[r²SCAN] cesium zinc thallium germanide (Cs6ZnTl6Ge6) [R-3, No. 148]: incompressibility = 9 GPa